Calculated properties

## trigonal CrTaS2Se2 (P3m1, trigonal), biaxial ε_∥ = -0.75%, (0001) plane
rev-vdW-DF2 results
N(E) within ~0.2 eV of E_F: 0.491 states/eV per atom
energy relative to the unstrained structure: 1.595 meV atom⁻¹
average in-plane stress (tensile positive): -1.728 GPa

## trigonal Mg3Sb2 (P-3m1, trigonal)
PET-MAD-S 1.6 (machine-learned potential) results
lowest zone-centre optic mode frequency (negative when imaginary): 78.12 cm^-1

## inverse spinel Co2SnO4 (Imma, orthorhombic)
HSE03 results
remark: not the ground state
calculated band gap: 1.94 eV

## tetragonal LiPbP (P42/mmc, tetragonal)
PBE results
N(E) within ~0.2 eV of E_F: 0.196 states/eV per atom
modulus of rigidity (Hill average): 9.46 GPa
aggregate Young's modulus Y (VRH): 26.09 GPa
elastic constant C11: 67.26 GPa
elastic constant C12: 21.68 GPa
elastic constant C13: 24.38 GPa

## trigonal Ga3Al3N2As4 (P3m1, trigonal)
PBEsol results
calculated density: 4.626 g/cm3
mean NN distance: 2.190 Å
cell parameter a: 3.721 Å
unit-cell parameter c: 18.50 Å
average Ga-site bond length (first coordination sphere): 2.259 Å

## hexagonal Nb5N6 (P63/mcm, hexagonal), +3% biaxial (0001) strain at constant perpendicular cell length
r2SCAN results
mean NN distance: 2.180 Å
shortest N nearest-neighbour distance: 2.167 Å
distance from N to its farthest first-shell neighbor: 2.236 Å

## zinc-blende ZrC
PBE results
calculated density: 5.227 g/cm3
mean NN distance: 2.200 Å
cell parameter a: 5.081 Å
average of the 4 shortest interatomic distances from the Zr site: 2.200 Å
experiment: ZrC (Fm-3m): density = 6.7 g/cm³ (theoretical density)

## cubic V3Si (Fm-3m, cubic)
vdW-DF2 results
N(E) within ~0.2 eV of E_F: 1.197 states/eV per atom
mean Fermi velocity ⟨v_F⟩: 2.182 10⁵ m/s

## orthorhombic KYTi2O6 (Amm2, orthorhombic), constrained to the KYHf2O6 lattice
r2SCAN results
effective mass of electrons: 2.93 mₑ

## monoclinic LiO3Cl (P21/m, monoclinic)
PBEsol+D3 results
remark: doubtful: it relaxed to a cell whose proportions differ from the given one's by over 8%
harmonic mean of the directional hole effective masses: 1.775 mₑ

## monoclinic Sn4S7Se (Cm, monoclinic)
PBE+D3(BJ) results
calculated band gap: 1.06 eV

## cubic Cs2AgTiF6 (Fm-3m, cubic)
PBE results
calculated density: 4.778 g/cm3
mean NN distance: 2.297 Å
cell parameter a: 9.063 Å
average of the 12 shortest interatomic distances from the Cs site: 3.215 Å

## trigonal VTa5C6 (P-3m1, trigonal)
r2SCAN results
N(E) within ~0.4 eV of E_F: 0.342 states/eV per atom

## monoclinic ZnGa2Se4 (C2, monoclinic)
PBE+D3(BJ) results
cell volume per atom: 24.2 Å³/atom

## trigonal AlGa2N3 (P-3m1, trigonal)
PBE results
lowest zone-centre optic mode frequency (negative when imaginary): 133.3 cm^-1

## trigonal YScInN3 (P3m1, trigonal), biaxial ε_∥ = -1.5%, (0001) plane
PBE results
cell parameter a: 3.305 Å
unit-cell parameter c: 8.105 Å
calculated density: 6.296 g/cm3
mean NN distance: 2.312 Å
shortest In nearest-neighbour distance: 2.335 Å
distance from In to its farthest first-shell neighbor: 2.367 Å